WMo₅ (space group Cmmm, no. 65); r2SCAN; ΔH_f 0.0 eV atom⁻¹
Sc₈Hf₂Zr (space group C2/m, no. 12); r2SCAN; ΔH_f 0.1 eV atom⁻¹